PBE+D3 run on Zn3CdS2Te2 [Cmm2, no. 35], biaxial ε_∥ = -1%, (010) plane finished: V/N = 25.5 Å³/atom
PET-OMat-S+D3(BJ) (machine-learned potential) run on NiK2As2 [Cmcm, no. 63], biaxial ε_∥ = -1.2%, (100) plane finished: strain energy = 1.445 meV atom⁻¹, mean in-plane stress (negative in compression) = -0.800 GPa